Pb2CaB2Se6 in C2/m, no. 12 | N12 | hole mass (harmonic mean over directions) 0.790 m_e
Pt4CoAl5 in P4/mmm, +1.5% shear strain between [001] and [100] | LDA | density of states within about 0.2 eV of the Fermi level 0.430 states/eV per atom
2H-YCuO2, biaxially strained by -1.5% in the (0001) plane | HSE06 | strain normal to the (0001) plane 0.907 %
NbHfSTe3 in P3m1, no. 156 | HISS | calculated band gap 0.00 eV
Cu2ZnGeS2Se2 in Fmm2 | r2SCAN | lattice constant a 7.621 Å | lattice constant b 7.725 Å | lattice constant c 10.92 Å | density 5.033 g/cm³ | mean distance to the nearest neighbour 2.312 Å
SrTiN2O8 in C2/c, no. 15, biaxially strained by -2.4% in the (100) plane | PBEsol (remark: doubtful) | mean electron mass 3.61 electron masses
HfMnC in P-62m, no. 189 | LDA | density of states within about 0.2 eV of the Fermi level 0.512 states/eV per atom
SrCu2GeO4 in I-42m, no. 121 | SevenNet-l3i5 (machine-learned potential) | lowest optical phonon at the zone centre (negative if imaginary) -87.54 cm⁻¹